Simulation summary

We ran PBEsol on a film, in (100) orientation, of AlGaO3 (~12 Å thick, indexed on the ordered crystal's axes, outermost Al replaced by Sc) and found that its ionization potential is 6.5 eV. When Pd substituting for Ni (site 2 of 3) in Co3Pt2Ni3 in Pmmm (16.7% Pd) is calculated with LDA, the density of states within about 0.4 eV of the Fermi level is 1.341 states/eV per atom, the spin polarisation near the Fermi level is -51.81 %, the net spin moment of the cell is 15.58 μB and the largest spin moment on one atom is 1.764 μB. We ran PBEsol on the (100) face of tetragonal CdNa2SnTe4 in I-42m (8.2 Å thin film) and found that its electron affinity is 4.5 eV. When a sheet of SnPtS2Se2 in C2/m (1 layer) is calculated with HSE06@PBE, the theoretical smallest direct gap is 1.776 eV. When a 2D sheet of monoclinic ordered Zr0.5Ti0.5SSe in Pm (2 monolayers) is calculated with PBE+D3(BJ), the work function is 5.4 eV. We ran revPBE on the neutral Vac(W) defect in cubic tungstic oxide in Pm-3m (32-atom supercell, O-rich conditions) (remark: doubtful: it includes the strain energy of another functional's geometry) and found that its formation energy is 9.0 eV. When the (0001) face of hexagonal SnTi3 (7.1 Å thin film) is calculated with AM05, the density of states within about 0.2 eV of the Fermi level is 1.984 states/eV per atom. We ran r²SCAN on orthorhombic ordered Al0.5In0.5P0.5As0.5 in I212121 and found that its hole mass (harmonic mean over directions) is 0.410 m_e.